When the Ge_{Ga}-H_{i} associate in β-Ga2O3 (charge 0, on the Ga site with 4 O at 1.84 to 1.87 Å) is calculated with DFT-r2SCAN (remark: such values missed their lab check, which had only other elements), the initial-state Ga 2p binding-energy shift from the perfect crystal (one atom 4.2 Å from the defect's centre) is 0.15 eV.